MgZrO3 [R-3, No. 148] by r²SCAN => highest polar LO phonon frequency 738 cm^-1
LaRh2Ge2 [I4/mmm, No. 139] by r²SCAN => resistivity ρ_a at T = 300 K 34 μΩ-cm, c-axis resistivity at 300 K 13 μΩ-cm
K2PtH4 [P42/mnm, No. 136], holes in the valence band by HSE06 + SOC (remark: The holes are so heavy that they may hop rather than move in bands, which the calculation assumes) => (S²σ/τ)_max at T = 300 K 5.6 ×10¹⁰ W/(m K² s), (S²σ/τ)_max at T = 600 K 4.3 ×10¹⁰ W/(m K² s), (S²σ/τ)_max at T = 900 K 3.4 ×10¹⁰ W/(m K² s)
Ta2NiS5 [Cmcm, No. 63], holes in the valence band by HSE06 + SOC => thermopower at 600 K for a doping level of 1e+18 cm⁻³ 178 uV/K, thermopower at 600 K for a doping level of 1e+19 cm⁻³ 364 uV/K, thermopower at 600 K for a doping level of 1e+20 cm⁻³ 199 uV/K, thermopower at 600 K for a doping level of 1e+21 cm⁻³ 29 uV/K
2H-YCuO2, conduction electrons by PBEsol on HSE06 bands => phonon cutoff energy 89 meV
double perovskite Ba2YOsO6 by r²SCAN => vibrational free energy F_vib at T = 50 K 54 meV/atom, vibrational free energy F_vib at T = 100 K 52 meV/atom, vibrational free energy F_vib at T = 200 K 39 meV/atom, vibrational free energy F_vib at T = 298 K 17 meV/atom, vibrational free energy F_vib at T = 600 K -88 meV/atom, vibrational free energy F_vib at T = 1000 K -283 meV/atom
Cd2TeS [I-42d] by HSE06 + SOC => carrier concentration n = p in the undoped material at 900 K 1.7e+15 cm⁻³
SrCoB [P4/nmm, No. 129] by r²SCAN => electron-phonon coupling strength 0.07, percentage of the electron-phonon coupling constant λ from the three lowest branches 19 %, superconducting critical temperature T_c 0.00 K, superconducting critical temperature T_c (anisotropic calculation) 0.00 K, phonon-enhanced Sommerfeld coefficient 1.3 mJ/(K² mol of formula units), D(E_F) including both spins 0.17 per eV per atom